Q: What does r2SCAN give for an O atom (bonded to 1 Ga and 2 Zn at 1.82 to 1.90 Å) in low-density a-InGaZnO4 model with ρ = 5.53 g·cm⁻³ (non-defective cell, melt-quench realization 6) (remark: such values missed their lab check; a learned potential made the glass)?
A: The ¹⁷O QCC (C_Q) is 4.11 MHz and the asymmetry parameter of the nuclear quadrupole interaction is 0.42.